Simulation summary

We ran r2SCAN+rVV10 on IrSnS4 in P21/m and found that its mean atomic volume is 19.4 Å3/atom.
When Ag43Ta8Sc29 in I-42m is calculated with r²SCAN, the mean atomic volume is 19.1 Å3/atom.
When In5Cs9Si7O26 in P1 is calculated with r2SCANh, the mean atomic volume is 16.9 Å3/atom.
When Na6Mn3Si2O10 in P1 is calculated with r2SCAN+U, the mean atomic volume is 13.8 Å3/atom.